DFT results

[r²SCAN] 4H-SiC, Be_Si-Mg_Si pair, lowest formation energy configuration for each q (remark: the spin is unsure; its two charges lie on unlike sites or axes; not checked against measurements): (2-/-) double acceptor level above the valence band = 0.86 eV, pressure coefficient of the (-1/-2) transition level relative to the valence band maximum = 3 meV/GPa, d[EC − ε(-1/-2)]/dP = -1 meV/GPa
[HSE06] aluminum nitride (AlN), Hf_Al-N_i pair, lowest formation energy configuration for each q (remark: not checked against measurements): (2-/0) transition level above the valence band = 4.36 eV, pressure coefficient of the (0/-2) transition level relative to the valence band maximum = 1 meV/GPa, d[EC − ε(0/-2)]/dP = 43 meV/GPa
[r2SCAN with HSE06 band edges] ordered In0.5Al0.5P [P-4m2], Cr_In (remark: less sure for a partly filled d or f shell; this method missed its lab check): (0/+) donor level above the valence band = 0.50 eV, (0/+) donor level below the conduction band = 1.76 eV, (-/0) acceptor level above the valence band = 1.26 eV, (-/0) acceptor level below the conduction band = 1.00 eV